First-principles data

According to hybrid DFT (HSE06), an interstitial chromium atom in CuAu-ordered GaAlAs₂ (P-4m2) (an ordered alloy) (remark: this charge state isn't settled) has a distance from the Cr atom to its nearest neighbour, As (charge +1) of 2.54 Å.